crystal; space group; case; functional; remark; result
VHfS3Se; P3m1; -; rev-vdW-DF2; -; largest on-site spin moment 1.135 μB
CoTiLiNaO4; Cm; under +3% shear between [001] and [010]; GGA-PBE; -; "largest on-site spin moment 2.538 μB; strain energy Es 0.707 meV/atom; tangential stress 1.465 GPa"
Cs6NiCdO2; P-6m2; -1.5% biaxial strain in the (10-10) plane; GGA-PBEsol; doubtful: the cells may be in different spin or electronic states, so their differences needn't come from the stated change; largest on-site spin moment 1.008 μB
TaCrSr4O8; Cmmm; -; PBE+U; -; largest on-site spin moment 2.870 μB
Mn2SrBa2O6; I4/mmm; -; PBE+U; -; largest on-site spin moment 3.910 μB
MnNi; R-3m; -; GGA-PBE; doubtful; largest on-site spin moment 0.838 μB
TiSrLiH6; F-43m; -3% strain along [111], no Poisson relaxation; GGA-PBEsol; -; "largest on-site spin moment 0.639 μB; strain energy Es 2.533 meV/atom; uniaxial stress (tension positive) -1.563 GPa"
MnAgKO2; Ama2; -; PBE+U; -; largest on-site spin moment 4.460 μB